Ga2Se5 [C2/m, monoclinic], silver interstitial defect (Ag_i) | r2SCAN+rVV10, against HSE06's band edges | defect's donor level, below the conduction-band bottom: 0.52 eV | defect's acceptor level, above the valence-band top: 1.34 eV | defect's deepest level, from the nearer band edge: 0.52 eV
magnesium sulfide [F-43m, cubic], thallium-for-magnesium substitution (Tl_Mg) | r2SCAN, against HSE06's band edges | defect's donor level, below the conduction-band bottom: 1.94 eV | defect's acceptor level, above the valence-band top: 3.15 eV | defect's deepest level, from the nearer band edge: 1.94 eV | peak of the defect's emission: 1.84 eV | defect's classical barrier to capture: 1.13 eV
MgBeSn2As4 [I-4, tetragonal], phosphorus interstitial defect (P_i) | r2SCAN+rVV10, against HSE06's band edges | defect's donor level, below the conduction-band bottom: 0.59 eV | defect's acceptor level, above the valence-band top: 0.70 eV | defect's deepest level, from the nearer band edge: 0.59 eV
C6H4B2N2SeCl6 [C2/c], Ga on C's site | r2SCAN+rVV10, against HSE06's band edges | defect's donor level, below the conduction-band bottom: 1.93 eV | defect's deepest level, from the nearer band edge: 0.68 eV
γ-boron, substitutional cadmium (Cd_B) | r2SCAN, against HSE06's band edges | defect's donor level, below the conduction-band bottom: 0.60 eV | defect's deepest level, from the nearer band edge: 1.01 eV
LaAl3O6 [C2/c, monoclinic], native oxygen interstitial (O_i) | r2SCAN, against HSE06's band edges | defect's donor level, below the conduction-band bottom: 4.55 eV | defect's acceptor level, above the valence-band top: 2.40 eV | defect's deepest level, from the nearer band edge: 2.40 eV
Ag2SnTe2S [Cmc21, orthorhombic], zinc-for-silver substitution (Zn_Ag) | r2SCAN+rVV10, against HSE06's band edges | defect's donor level, below the conduction-band bottom: 0.07 eV | defect's deepest level, from the nearer band edge: 0.07 eV
calcium orthostannate [Pbam, orthorhombic], cobalt-for-tin substitution (Co_Sn) | r2SCAN, against HSE06's band edges | defect's donor level, below the conduction-band bottom: 3.12 eV | defect's acceptor level, above the valence-band top: 2.29 eV | defect's deepest level, from the nearer band edge: 2.20 eV